Calculated properties

Formula	Functional	Remark	Ionic part of the static dielectric constant
amorphous InGaZnO4 (cooled at 3 K/ps)	r2SCAN meta-GGA	a learned potential made the glass; sensitive to soft modes	9.2
amorphous SnO2	r2SCAN meta-GGA	a learned potential made the glass; not checked against measurements; sensitive to soft modes	9.5